compound; symmetry; theory; remark; result
CoTiF6; R-3; r2SCAN+U; -; "swelling on filling with Li 1.0 %; mean voltage on filling with Li 2.60 V; mean binding energy of Li in the voids 2.60 eV per atom; Li atoms taken up per formula unit 1; energy above rivals once filled with Li 47 meV per atom"
zircon-type neodymium chromate(V); -; r2SCAN+U; 4f levels left out; "swelling on filling with Li 4.8 %; mean voltage on filling with Li 2.66 V; mean binding energy of Li in the voids 2.66 eV per atom; Li atoms taken up per formula unit 1; energy above rivals once filled with Li 65 meV per atom"
RaVF6; R-3m; r2SCAN+U; -; "swelling on filling with Li 16.6 %; mean voltage on filling with Li 3.32 V; mean binding energy of Li in the voids 3.32 eV per atom; energy above rivals once filled with Li -17 meV per atom; mean voltage of filling it with Li 3.32 V"
LuFeF6; Fm-3m; r2SCAN+U; -; "swelling on filling with Li -12.0 %; mean voltage on filling with Li 3.14 V; mean binding energy of Li in the voids 3.14 eV per atom; Li atoms taken up per formula unit 1; energy above rivals once filled with Li 87 meV per atom"
gadolinium chromate(V) zircon; -; r2SCAN+U; -; "swelling on filling with Li 6.1 %; mean voltage on filling with Li 2.49 V; mean binding energy of Li in the voids 2.49 eV per atom; Li atoms taken up per formula unit 1; energy above rivals once filled with Li 103 meV per atom"
YFeF6; R-3; r2SCAN+U; -; "swelling on filling with Li -4.1 %; mean voltage on filling with Li 3.11 V; mean binding energy of Li in the voids 3.11 eV per atom; Li atoms taken up per formula unit 1; energy above rivals once filled with Li 92 meV per atom"
TmCrO4; I41/amd; r2SCAN+U; 4f levels left out; "swelling on filling with Li 3.3 %; mean voltage on filling with Li 2.47 V; mean binding energy of Li in the voids 2.47 eV per atom; Li atoms taken up per formula unit 0.5; energy above rivals once filled with Li 83 meV per atom"
NiIrF6; R-3; r2SCAN+U; -; "swelling on filling with Li 6.1 %; mean voltage on filling with Li 3.94 V; mean binding energy of Li in the voids 3.94 eV per atom; Li atoms taken up per formula unit 1; energy above rivals once filled with Li 67 meV per atom"